monoclinic HfO2 (P21/c), Lu on Hf's site next to W on Hf's site, in its lowest form at each charge
functional: DFT-HSE06
remark: not checked against measurements
(0/+) CTL above the VBM: 3.04 eV
pressure dependence of the (+1/0) level above E_V, d(E_T − E_V)/dP: 5 meV/GPa
pressure dependence of the (+1/0) level depth below E_C, d(E_C − E_T)/dP: -5 meV/GPa

the product complex of the gas-phase ligand exchange Ta(CH3O)5 + Zn(C2H5)2 → Ta(C2H5)(CH3O)4 + Zn(C2H5)(CH3O), singlet
functional: PW6B95-D3(BJ)//ωB97X-D3(BJ)
remark: not checked against measurements
enthalpy relative to the separated reactants at 298 K: -73.0 kJ mol⁻¹

amorphous multicomponent oxide with In, Ga and Zn cations in a mole ratio of 1:3:2, Ga atom (neighbours O at 1.89, 1.90, 1.92, 2.04 and 2.08 Å; nearest metal Ga at 2.88 Å; 5.21 Å from the defect) at an O vacancy holding one H (charge 0; as H on metal; the missing O was bonded to 1 In and 2 Ga; nearest metals Ga at 1.7 Å, In at 2.2 Å, Ga at 2.8 Å, Ga at 2.8 Å and Ga at 3.3 Å)
functional: LAK on r2SCAN geometries
remark: a learned potential made the glass; this form is never the stable one in HSE06
l = 0 component of the spin population in the atom's PAW augmentation sphere: 0.002 electrons
spin-up minus spin-down p occupancy of the atom's PAW sphere: 0.004 electrons
d-projected spin population within the atomic PAW sphere: 0.006 electrons

C in fcc Rh (at the Σ3 (111)[11̄0] coherent twin STGB), interstitial, 5.33 solute atoms/nm²
functional: DFT-r2SCAN
remark: the solute's site lies off the boundary plane
smallest distance between an carbon atom and any rhodium atom: 2.00 angstrom
Bader charge of the C solute: -0.58 e
segregation-induced normal expansion of the grain boundary, relative to the undecorated boundary: 0.29 angstrom